First-principles data

monoclinic HfO2 (#14), defect pair of In substituting for Hf and C substituting for O (In_Hf–C_O); HSE06; metastable (-/2-) thermodynamic transition level above the valence band edge: 3.15 eV; metastable (-/2-) thermodynamic transition level below the conduction band edge: 2.53 eV; metastable (2-/3-) thermodynamic transition level above the valence band edge: 3.25 eV; metastable (2-/3-) thermodynamic transition level below the conduction band edge: 2.43 eV